Computed values

Q: What does PBEsol ΔSCF on r²SCAN geometries give for the Rh_Ge defect in rutile GeO2 (P4_2/mnm, tetragonal) (charge -1, atom: Ge with 6 O at 1.84 to 1.92 Å, 2.9 Å from the defect) (remark: such values missed their lab check)?
A: The core-level Ge 2p binding-energy shift (relative to the perfect crystal) is -0.58 eV.

Task: estimate the HSE06 ΔSCF result for a Ge atom (bonded to 3 O at 1.86 to 1.92 Å; 0.0 Å from the defect's centre; 3.4 Å into the amorphous GeO2 from the interface) at a Ge dangling bond (backed by three O) (charge -1; 3.4 Å into the amorphous GeO2 from the interface) in a stack of GeO2 on Ge(001) (remark: atoms' shifts narrowly missed their lab check; one small model of the interface).
Answer: core-level Ge 2p binding-energy shift (relative to the same atom without the defect) -2.43 eV

Task: estimate the PBEsol ΔSCF on HSE06 geometries result for a Ge atom (bonded to 2 Si at 2.36 to 2.38 Å and 2 Ge at 2.42 to 2.43 Å; 3.3 Å from the defect's centre; 7.6 Å into the Si0.5Ge0.5 from the other interface) at interstitial H (charge +1; 8.3 Å into the Si0.5Ge0.5 from the interface) in a stack of SiO2 on Si0.5Ge0.5(001) biaxially strained to the Si lattice constant (remark: atoms' shifts narrowly missed their lab check; one small model of the interface; the alloy is an ordered stand-in).
Answer: core-level Ge 2p binding-energy shift (relative to the same atom without the defect) 0.33 eV, initial-state part of the Ge 2p shift (relative to the same atom without the defect) 0.33 eV and final-state (screening) part of the Ge 2p shift (relative to the same atom without the defect) 0.00 eV

Task: estimate the r²SCAN ΔSCF on HSE06 geometries result for a Ge atom (bonded to 2 Ge at 2.46 Å and 1 Si at 2.46 Å; 3.6 Å from the defect's centre; 4.7 Å into the Si0.5Ge0.5 from the interface) at a Si vacancy (charge -2; 2.1 Å into the Si0.5Ge0.5 from the interface) in a stack of pseudomorphic Si0.5Ge0.5/Si(001) (remark: atoms' shifts narrowly missed their lab check; one small model of the interface).
Answer: core-level Ge 2p binding-energy shift (relative to the mean line inside the Si0.5Ge0.5 without the defect) -0.91 eV